First-principles data

one adsorbed Mo atom on a (0001)-oriented Ti substrate compressed by 3% along both in-plane directions by transition-state theory on RPBE (remark: not checked against measurements; probably depends on the cell's size; functionals disagree on its spin; the clean slab's structure differs between functionals; the prefactor is assumed, and may be tenfold off) => hop frequency per pathway in the easiest direction at 25 °C 1.3e+10 s⁻¹, hop frequency per pathway in the easiest direction at 100 °C 5.7e+10 s⁻¹, hop frequency per pathway in the easiest direction at 250 °C 3.3e+11 s⁻¹
a shorted capacitor of tetragonal (P4mm) BaTiO3 (001) on SrO-ended SrRuO3(001) and under SrO-ended SrVO3(001), 17 cation planes thick, ending in TiO2, cubic perovskite SrRuO3 and cubic perovskite SrVO3 strained to fit the film, abrupt single-domain model, polarized away from the top interface, reached by spontaneous reversal from the opposite polarity by RPBE on r2SCAN+rVV10 geometries (remark: not checked against measurements; sensitive to spin; a band edge is near the Fermi level in r2SCAN+rVV10, so carriers may spill into the film) => out-of-plane electric field in the film (negative when opposite to the polarization) -1.2 MV/cm
hydroxylated (0001) slab of hexagonal La2O3 (OH coverage: 10.0 nm⁻²), surface O atom (bonded to H and 2 La, and to Al of the adsorbate; donating an H bond to O; 0.2 Å above the adsorbate-free surface's top heavy atom) beside the adsorbed product of the step O-AlEt2* + H2O → O-AlEt(OH)* + C2H6 (earlier: AlEt3 monomer binds at O-H and loses Et as C2H6), coverage 0.83 per nm² by HSE06 ΔSCF on r2SCAN+rVV10 geometries (remark: its lab check passed, but had no case like this; one of several forms of this termination; the surface is metastable, as it has a lower form; the substrate's O line converged slowly; the product may have lower forms; a little less sure, as it converged slowly) => ΔBE(O 1s) vs. the substrate peak 3.26 eV
m-zirconia, Mg-Y pair (Mg_Zr–Y_Zr), charge 0, spin 1/2, about C1 symmetry, nucleus: Zr with 7 O at 2.06 to 2.32 Å, 2.32 Å from the atom with the most spin by HSE06 (remark: the sign means little, as η is near 1) => ⁹¹Zr quadrupole coupling constant C_Q -39.6 MHz, η_EFG 0.98
a bilayer of H-WSTe (S-W-Te from the bottom) in AbA AcA stacking, sites lettered from the bottom, anions in capitals by HSE06-D3(BJ) on r2SCAN+rVV10 geometries (remark: not checked against measurements; sensitive to the layer spacing, which this method didn't relax) => stacking energy relative to AbA BaB 150.64 meV per unit cell
bixbyite indium oxide, Ti-O pair (Ti_In–O_i), charge +1, on the In site with 6 O at 2.13 to 2.23 Å, atom: Ti with 7 O at 1.97 to 2.15 Å, part of the defect by r2SCAN => Ti Bader charge q (ground state) 2.29 e
adsorbate-free rutile-type SnO2(110), ordered monolayer of the amine C18H39N (R-NH2 → RNH2*, R = octadecyl) by optB88-vdW on rev-vdW-DF2 geometries (remark: this kind of calculation missed its lab check; sensitive to the slab's thickness; at one density or more, not every molecule is bonded to the surface) => surface density that minimises the energy per adsorbed molecule (2.33, 3.11 and 4.66 compared) 2.33 molecules/nm²
the reaction TiCpCl3* → TiCpCl2* + Cl* on Si-terminated C54-TiSi2(111) precovered with 13.9 H per nm², 1.36 nm² cell by optB88-vdW//rev-vdW-DF2 (remark: the same calculation in rev-vdW-DF2 missed its lab check on clean surfaces' barriers; the surface itself rearranges; may include a further rebuilding of the surface; it binds differently on the clean surface) => transition-state destabilisation relative to the clean surface, both energies referenced to the gas (positive = less stable) 0.32 eV
electron-impact ion-pair formation from gas-phase Fe(C6H6)(C4H6) producing Fe(C4H6)⁻ and C6H6⁺, ligand: butadiene by PBE0-D3(BJ)//ωB97X-D3(BJ) (remark: not checked against measurements; the double hybrid and the other functionals disagree; a ground state's spin is unsure) => reaction threshold energy from thermochemistry at 0 K 9.99 eV
Si(100)-(2×1):F with one F per dimer atom, etch step F2(g) → F (on a further Si) + F (on the site's own Sn and its neighbour Si), with the surface's Sn-Si parted (the first reaction of F2 near the Sn-Si back bond of (*Si)2(*SiF)SnF; Sn in place of the reacting Si atom), 1.18 nm² cell by RPBE//r2SCAN+rVV10 (remark: not checked against measurements) => reactant adsorption energy (negative if bound) 0.24 eV, energy of reaction (infinitely separated reactants to product) -5.82 eV
gas-phase ligand exchange between GeCl4 and SiF4 to form GeCl3F and SiClF3 by transition-state theory with Eckart tunneling on PBE0-D3(BJ)//ωB97X-D3(BJ) (remark: not checked against measurements) => log10 of the high-pressure-limit rate constant (cm³ molecule⁻¹ s⁻¹) at 100 °C -37.6, log10 of the high-pressure-limit rate constant (cm³ molecule⁻¹ s⁻¹) at 200 °C -32.6, log10 of the high-pressure-limit rate constant (cm³ molecule⁻¹ s⁻¹) at 300 °C -29.3, log10 of the high-pressure-limit rate constant (cm³ molecule⁻¹ s⁻¹) at 400 °C -27.0
clean α-Al2O3(0001) surface, Si atom (bonded to 3 O of the surface) of reacted SiCl2 (split into Si (on O) and 2 × Cl (on Al)), coverage 0.73 per nm² by r2SCAN ΔSCF on r2SCAN+rVV10 geometries (remark: not checked against measurements; other products may be lower) => ΔE_B(Si 2p3/2) relative to Si bound to 2 Cl in SiCl2(g) -2.89 eV, Si 2p3/2 initial-state shift vs. Si bound to 2 Cl in SiCl2(g) -1.79 eV, screening term in ΔE_B(Si 2p3/2) relative to Si bound to 2 Cl in SiCl2(g) -1.10 eV
amorphous In-Ga-Zn oxide (In:Ga:Zn = 1:2:1), In atom (neighbours O at 2.05, 2.17, 2.26 and 2.31 Å; H at 1.75 Å; nearest metal Ga at 2.92 Å; 1.75 Å from the defect) at an O vacancy holding one H (charge -1; as H on metal; the missing O was bonded to 2 In and 1 Ga; nearest metals Zn at 1.6 Å, Ga at 1.7 Å, In at 2.3 Å, In at 2.5 Å and In at 3.7 Å) by r2SCAN (remark: not checked against measurements; a learned potential made the glass; metals trap two of the electrons, and in HSE06 such forms are almost never as stable as charge +1; without the cell's charged background, about 0.2 eV higher per unit of positive charge; with the core hole its sign may differ) => ΔE_B(In 1s, initial state) with respect to the pristine-film In average 0.14 eV, initial-state ΔBE(In 1s) vs. the same atom without the defect 0.07 eV
the gas-phase abstraction Rh(Me-amd)(CO)2 + Br → Rh(CH3NC(CH3)NCH2)(CO)2 + HBr, Me-amd: N,N'-dimethylacetamidinate by ωB97X-D3(BJ) => q_Hirshfeld(Rh) in product 1 0.19 e, new Br–H bond length in the second product 1.42 Å, Mayer bond order of the new Br-H bond in the second product 0.99, q_Hirshfeld(Br) in product 2 -0.10 e
rutile MgF2 (P42/mnm), Zn on Mg's site by DD-RSH-CAM => off-center distance of the Zn dopant, charge state -2 0.84 Å
elementary step Ni(CH2CHCH2)2* → Ni(CH2CHCH2)* + CH2CHCH2* on the Ni/Si termination of NiSi(111) in the presence of 2.6 preadsorbed Si atoms/nm², 1.16 nm² cell by optB88-vdW//rev-vdW-DF2 (remark: the same calculation in rev-vdW-DF2 missed its lab check on clean surfaces' barriers) => E_TS − E_IS, with the adsorbed reactant as initial state 0.24 eV, E_TS relative to the gas-phase reactant -1.57 eV, transition-state destabilisation relative to the clean surface, both energies referenced to the gas (positive = less stable) 1.01 eV
H-decorated O vacancy near the interface of amorphous HfO2 on amorphous SiO2 (interface model 2), 0.3 Å into the amorphous HfO2 from interface 1 by HISS (remark: one site in one model; the same calculation in HSE06 missed its lab check) => ε(+1/-1) − E_VBM, a-HfO2 5.04 eV
Ru2Al3 (I4/mmm), vanadium diffusing by the vacancy mechanism, on Ru's site, paired with a vacancy of Ru by PBEsol on r2SCAN geometries (remark: the same calculation in r2SCAN missed its lab check; an upper bound) => diffusion activation energy at constant vacancy concentration 3.15 eV
rhodium aluminide (Pm-3m), I bound to the Rh vacancy, I next to 8 Al and 6 Rh, including the vacancy's formation, I taken from I2 gas, removed Rh referred to the pure element by r2SCAN (remark: not checked against measurements) => solution energy E_sol excluding zero-point energy 8.10 eV, E_sol (with ZPE) 8.12 eV
HCHO adsorbed on Rh(111) precovered with 1.9 (EtCp) per nm², 1.57 nm² cell by rev-vdW-DF2 (remark: this method missed its lab check on clean surfaces) => adsorption energy (negative values indicate binding) -1.03 eV
homogeneous gas reaction in which IrH(PF3)3 oxidatively adds CH4 to afford IrH2(CH3)(PF3)3 by transition-state theory with Eckart tunneling on ωB97M-V//ωB97X-D3(BJ) (remark: this method missed its lab check on rates; may be far slower at low pressure) => decadic logarithm of the fraction of reactive collisions in the infinite-pressure limit at 100 °C -10.8, decadic logarithm of the fraction of reactive collisions in the infinite-pressure limit at 200 °C -9.5, decadic logarithm of the fraction of reactive collisions in the infinite-pressure limit at 300 °C -8.6, decadic logarithm of the fraction of reactive collisions in the infinite-pressure limit at 400 °C -7.9
zinc blende indium phosphide, Mg-vacancy pair (Mg_In–V_P), charge +1, spin 1/2, about C3v symmetry, nucleus: P with 4 In at 2.55 to 2.56 Å, 6.29 Å from the atom with the most spin, mean of 3 alike by HSE06 (remark: this charge is never the stable one; the isotropic part lacks core polarization) => isotropic ³¹P hyperfine coupling constant 11.5 MHz, dipolar ³¹P hyperfine coupling T (A∥ = A_iso + 2T) 2.71 MHz
zinc-blende GaP (F-43m), Mo on Ga's site, net spin 2 μB at charge +1 and 1 μB at charge 0 by HSE06 => (+/0) charge transition level above the VBM 0.93 eV, (+/0) charge transition level below the CBM 1.33 eV
hexagonal gallium nitride, B-Mn pair (B_Ga–Mn_Ga), charge +2, spin 1, about Cs symmetry, nucleus: Mn with 4 N at 1.69 to 1.85 Å, part of the defect and with the most spin by HSE06 (remark: transition-metal guests' couplings missed their lab check; the orbital term is left out, and may be large) => A_iso(⁵⁵Mn) -76.9 MHz, ⁵⁵Mn dipolar HFC constant (A∥ − A_iso)/2 -30.8 MHz
gaseous Ti(NEt2)2, name: bis(diethylamido)titanium by G0W0@ωB97X-D3(BJ)//ωB97X-D3(BJ) (remark: not checked against measurements) => ionisation energy of occupied level 7, counted from the highest, degenerate levels grouped 12.0 eV, ionisation energy of occupied level 8, counted from the highest, degenerate levels grouped 12.3 eV, ionisation energy of occupied level 9, counted from the highest, degenerate levels grouped 12.9 eV, ionisation energy of occupied level 10, counted from the highest, degenerate levels grouped 13.2 eV, ionisation energy of occupied level 11, counted from the highest, degenerate levels grouped 13.5 eV, ionisation energy of occupied level 12, counted from the highest, degenerate levels grouped 14.2 eV
ZB GaN containing 12.5% strontium and 12.5% zirconium (cation basis), stress-free, one quasi-random Ga36Sr6Zr6N48 cell by HSE06 on r2SCAN+rVV10 geometries (remark: this method missed its lab check) => calculated energy gap (counting any defect levels) 2.14 eV
Au(111) with no preadsorbed species, band of the antisymmetric deformation of CH3 bonded to N (4 modes per cell) at the reacting site after the step SiMe3(NMe2) → SiMe3* + NMe2*, 1.2 nm² cell by rev-vdW-DF2 (remark: such values missed their lab check in r2SCAN+rVV10; the real surface's full reconstruction is left out; the product may have lower forms) => intensity-weighted mean harmonic frequency 1420 cm⁻¹
bare tetragonal SrTiO3(001), SrO-ended, ordered monolayer of the alcohol C8H18O (R-OH → RO* + H*, R = octyl, H* on a surface anion) by r2SCAN+rVV10 on rev-vdW-DF2 geometries (remark: not checked against measurements; a small difference, which magnifies errors) => energy change per molecule added on taking the packing density from 3.30 to 4.95 per nm² (negative if energy is released) -1.8 eV
copper (Fm-3m), brittle cleavage on a (100) plane containing an interstitial oxygen layer, 3.92 O per nm² or 1 per 4 primitive cells of the plane, neutral cell, cut between atomic planes 1.79 Å apart by r2SCAN+rVV10 on r2SCAN geometries (remark: not checked against measurements) => change in relaxed ideal work of fracture per O atom (energy at the new surface minus that in the bulk, negative if embrittling) -2.44 eV, relaxed (W_sep − W_sep,pure)/W_sep,pure -37.5 %, relaxed W_sep (total for the two surfaces) 2.54 J m⁻²
beta-gallium oxide (C2/m), Ti-vacancy pair (Ti_Ga–V_O), on the Ga site with 6 O neighbours at a mean 2.00 Å and the O site with 4 Ga neighbours at a mean 2.01 Å, net spin 0 μB at charge +3 and 1 μB at charge +2 by HISS (remark: one charge is never the lowest (negative U); the pair isn't bound at some charges; such barriers missed their lab check, and real ones can be far lower) => Marcus activation energy for electron capture by the defect in charge state +3 0.25 eV
a-InGaO (In:Ga = 1:2), 24 In atoms, defect-free, quenched sample 8 by LAK on r2SCAN geometries (remark: such values missed their lab check, which had only other elements; a learned potential made the glass) => avg. ¹¹⁵In QCC magnitude (C_Q, all sites) 207 MHz, mean indium-115 quadrupolar coupling magnitude C_Q for the 14 atoms with 5 oxygen nearest neighbours 180 MHz, mean indium-115 quadrupolar coupling magnitude C_Q for the 9 atoms with 6 oxygen nearest neighbours 241 MHz
an extra B atom in amorphous Ti42Si8N50, in one cell, at the highest saddle of the easiest endless path, with nearby atoms N 1.50, N 1.55, Ti 2.24, Ti 2.44, Ti 2.44, Ti 2.46, Ti 2.83 Å away, without zero-point energy by RPBE on rescaled r2SCAN geometries (remark: not checked against measurements; an unconverged hop may be higher; for H in metallic glasses such barriers are mostly above the measured ones; a learned potential made the glass) => activation energy for B permeation per atom, with respect to α-rhombohedral B 1.81 eV, activation energy for diffusion Q_d 2.89 eV